At the r2SCAN level, RaNiO3 (P63/mmc) shows a density ρ of 7.90 g/cm3, an energy relative to the most stable decomposition products of -126 meV/atom and a cohesive energy of 4.83 eV per atom.

At the r2SCAN level, Y$_3$S$_4$ (I$\bar{4}$3d, #220) shows a magnetic moment of 0.0 μB/atom.

According to r2SCAN, a (100)-oriented surface of tristrontium tungstate (Sr$_3$WO$_6$) (P2$_1$/c, #14) has a surface energy σ of 1.0 J/m2.

At the r²SCAN+rVV10 level, a (101)-oriented surface of lithium zinc bromide (Li$_2$ZnBr$_4$) (Pnma, #62) shows a surface energy σ of 0.3 J/m2.

According to r²SCAN+rVV10, In$_5$NaTe$_8$ (I$\bar{4}$m2, #119) has a B$_0$ of 26 GPa.

At the r2SCAN level, pyrite-type CdS$_2$ shows a formation energy from the elements of -0.5 eV per atom.

According to r2SCAN, NbSiSe (P4/nmm, #129) has a cell volume per atom of 19 Å³/atom.

At the r2SCAN level, WErB$_4$ (Pbam, #55) shows a shear modulus of elasticity of 207 GPa and an elastic modulus of 479 GPa.

According to r²SCAN+rVV10, Ga$_2$HgSe$_2$ (R$\bar{3}$m, #166) has a cell volume per atom of 26 Å³/atom.

According to r²SCAN+rVV10, SnInSiAs (R3m, #160) (temperature: 300) has a r2SCAN BTE lattice thermal conductivity along c at 300 K of 28.85 W/(m K).

According to r2SCAN, Mn$_3$V$_3$Si$_2$ (R32, #155) has a cell volume per atom of 12 Å³/atom.

At the Boltzmann equation in r²SCAN level, SnPbGeTe$_3$ (Cm, #8) (temperature: 300) shows a directionally averaged lattice thermal conductivity κ$_L$ at 300 K from the r2SCAN phonon BTE of 0.83 W/(m K), a lattice contribution to the thermal conductivity along the least conducting axis at 300 K, calculated by solving the BTE with the r²SCAN functional of 0.59 W/(m K), a κ$_L$ anisotropy (max/min) at 300 K from the r²SCAN phonon BTE of 1.63, a mean relative phonon linewidth at 300 K (BTE, r2SCAN) of 4.57 % and a fractional contribution of intermode tunnelling to κ$_{ph}$ at T = 300 K from the phonon Boltzmann equation in r2SCAN of 17.27 %.